| formula | symmetry | case | theory | static refractive index (HSE06, independent-particle approximation) | zero-frequency IPA birefringence from the HSE06 band structure |
|---|---|---|---|---|---|
| NaTaO3 (sodium tantalate) | R-3c | wavelength: 193 | HSE06 with independent particles, at long wavelengths | 2.01 | 0.003 |